Computed values

Compound	System	Theory	Remark	Result
α-quartz SiO2	niobium at the silicon position, charge 0, spin 1/2, about C2 symmetry, nucleus: O with 2 Si at 1.61 to 1.62 Å, 3.55 Å from the atom with the most spin, mean of 2 alike	PBEsol on HSE06 geometries	-	a_iso(¹⁷O) -2.06 MHz; ¹⁷O dipolar hyperfine coupling T (A∥ = a_iso + 2T) -0.33 MHz; nuclear quadrupole coupling constant of ¹⁷O -5.11 MHz; atomic spin population (Voronoi partitioning) 0.008 electrons
V_O filled by one H in low-density amorphous InGaZnO4 (mass density 4.75 g/cm³)	average over sites	HISS + transition-state theory with r2SCAN prefactors	a learned potential made the glass; not checked against measurements	log10 rate constant (s⁻¹) at 100 °C for M–H → M′–H transfer over the lowest barrier, q = +1 -9.3; log10 rate constant (s⁻¹) at 250 °C for M–H → M′–H transfer over the lowest barrier, q = +1 -2.6; log10 rate constant (s⁻¹) at 400 °C for M–H → M′–H transfer over the lowest barrier, q = +1 1.1
clean Si(100)-p(2×2) surface with asymmetric dimers	Si atom (in SiH3; bonded to 3 H, and to Si of the surface) of reacted SiH3Cl (split into SiH3 (on Si) and Cl (on Si)), surface coverage 0.85 nm⁻²	r2SCAN ΔSCF on r2SCAN+rVV10 geometries	its lab check passed, but had no case like this; other products may be lower	Si 2p3/2 core-electron binding energy (CEBE) from the adsorbate-free substrate's vacuum level on a scale anchored to one measured line 105.16 eV; Si 2p3/2 chemical shift referenced to the substrate's own Si 2p3/2 line 0.92 eV; Si 2p3/2 XPS shift due to initial-state effects, measured from the substrate's own peak -0.29 eV; relaxation contribution to the Si 2p3/2 chemical shift with respect to the substrate peak 1.21 eV
aqueous cleavage of the Ge-Cl bond of Ge(OH)3-Cl by H2O2 (keeping its O-O bond)	explicit solvation by 3 further H2O, 1 mol dm⁻³ etchant, by an associative mechanism	LC-ωPBE-D3(BJ)/SMD//B3LYP-D4	this method missed its lab check	largest free energy barrier at 25 °C measured from the reactants or any preceding minimum 56.4 kJ/mol; log10 of the Eyring rate constant per bond (s⁻¹) at 25 °C and 1 M etchant 2.9